r2SCAN meta-GGA gives C on O's site with added H near the interface of amorphous Al2O3 on amorphous InGaZn4O7 (1.9 Å into the amorphous InGaZn4O7 from interface 1) (remark: one site in one model; shallow levels aren't counted; the passivant doesn't stay bonded at the defect; includes a wider rearrangement of the stack) a stable charge q between the valence and conduction band edges of a-InGaZn₄O₇ of 7 e.